rev-vdW-DF2 run on monoclinic BaAsF (space group C2/m, monoclinic) (remark: doubtful: it includes the strain energy of another functional's geometry) finished: formation energy = -2.32 eV/atom
DFT-r2SCAN run on tetragonal Sn3Sb2As (space group I4/mmm, tetragonal) finished: formation energy = 0.02 eV/atom
MS-PBEl run on ScTiN (space group Pnma) (remark: doubtful: it includes the strain energy of another functional's geometry) finished: formation energy = -1.17 eV/atom
DFT-r2SCAN run on tetragonal MgSc2Hf (space group P4/mmm, tetragonal) finished: formation energy = -0.03 eV/atom
rVV10 run on monoclinic ordered PtSe1.8Te0.2 (space group Cm, monoclinic), two-dimensional (2D) nanosheet, 1-layer finished: formation energy = -0.21 eV/atom
DFT-PBEsol run on monoclinic BaScAuTe3 (space group P2_1/m, monoclinic) finished: formation energy = -1.13 eV/atom
SevenNet-0 (machine-learned potential) run on triclinic Li4Mg2Sn2SeS7 (space group P1, triclinic) finished: formation energy = -1.04 eV/atom
r²SCAN+SOC run on RuN2 (space group Pnnm) finished: formation energy = 0.26 eV/atom
AM05 run on Ta3NbV (space group C2/m) (remark: doubtful: it includes the strain energy of another functional's geometry) finished: formation energy = 0.04 eV/atom
PET-OMat-S (machine-learned potential) run on Co2Pt5Ni3 (space group C2/m) finished: formation energy = -0.10 eV/atom
SevenNet-l3i5 (machine-learned potential) run on Y2Hf4C3N3 (space group P2/m) finished: formation energy = -1.32 eV/atom
DFT-HSE06 run on rhombohedral Ti2WC2 (space group R3m, rhombohedral) finished: formation energy = -0.76 eV/atom
DFT-r2SCAN run on tetragonal MnPt4Ni5 (space group P4/m, tetragonal) finished: formation energy = -0.21 eV/atom
r²SCAN+SOC run on hexagonal Pt5Al (space group P-62m, hexagonal) (remark: doubtful: it includes the strain energy of another functional's geometry) finished: formation energy = -0.38 eV/atom
MACE-MPA-0 (machine-learned potential) run on orthorhombic Rh2CoCu2Al5 (space group Amm2, orthorhombic) finished: formation energy = -0.65 eV/atom
rev-vdW-DF2 run on SnNi2SeS2 (space group C2/m) (remark: doubtful: it includes the strain energy of another functional's geometry) finished: formation energy = -0.43 eV/atom
DFT-PBEsol run on orthorhombic Fe13In2Ga (space group Amm2, orthorhombic) finished: formation energy = 0.08 eV/atom
DFT-HSE06 run on CaAgGe2 (space group Pnma) (remark: doubtful: it includes the strain energy of another functional's geometry) finished: formation energy = -0.35 eV/atom
DFT-PBEsol run on orthorhombic AgCoF4 (space group Cmmm, orthorhombic) (remark: not the ground state) finished: formation energy = -1.45 eV/atom
GAM run on rhombohedral Zr6Ti12O (space group R-3m, rhombohedral) (remark: doubtful: it includes the strain energy of another functional's geometry) finished: formation energy = -0.19 eV/atom
revTPSS run on BaZrF6 (space group Cmme) (remark: doubtful: it includes the strain energy of another functional's geometry) finished: formation energy = -3.84 eV/atom
PBEsol+D3(BJ) run on tetragonal K2InGaTe4 (space group I-4, tetragonal) (remark: doubtful: it relaxed to a cell whose proportions differ from the given one's by over 8%) finished: formation energy = -0.57 eV/atom
DFT-HSE06 run on TiRh (space group Cmcm) (remark: doubtful: it includes the strain energy of another functional's geometry) finished: formation energy = -0.97 eV/atom [observed: TiRh (phase not stated): formation enthalpy = -143 kJ/mol (calorimetry at 1400 K, high-temperature mixing calorimetry)]
HSE06+D3(BJ) run on monoclinic HfSbS4 (space group C2/m, monoclinic), two-dimensional (2D) nanosheet, 1-layer (remark: doubtful: it includes the strain energy of another functional's geometry) finished: formation energy = -0.92 eV/atom
r²SCAN+SOC run on orthorhombic BaSr8MgLa2 (space group Imm2, orthorhombic) (remark: doubtful: it includes the strain energy of another functional's geometry) finished: formation energy = 0.13 eV/atom
DFT-PBEsol run on rhombohedral MgMnIn4Se8 (space group R3m, rhombohedral) finished: formation energy = -0.56 eV/atom
DFT-PBEsol run on tetragonal CoNi2Cu (space group P4/mmm, tetragonal) finished: formation energy = 0.01 eV/atom
DFT-r2SCAN run on tetragonal ScPt2Zn (space group I-4m2, tetragonal) finished: formation energy = -0.99 eV/atom
DFT-HSE06 run on rhombohedral Sn2Te3 (space group R-3m, rhombohedral), two-dimensional (2D) nanosheet, 1-layer (remark: doubtful: it includes the strain energy of another functional's geometry) finished: formation energy = -0.19 eV/atom
DFT-HSE06 run on monoclinic Sn6Se4S (space group C2, monoclinic) (remark: doubtful: it includes the strain energy of another functional's geometry) finished: formation energy = -0.25 eV/atom
r²SCAN+D3(BJ) run on monoclinic Hf3SnSe8 (space group P2/m, monoclinic), two-dimensional (2D) nanosheet, 1-layer finished: formation energy = -1.15 eV/atom
MACE-MPA-0 (machine-learned potential) run on monoclinic AlInO3 (space group C2/m, monoclinic) finished: formation energy = -2.42 eV/atom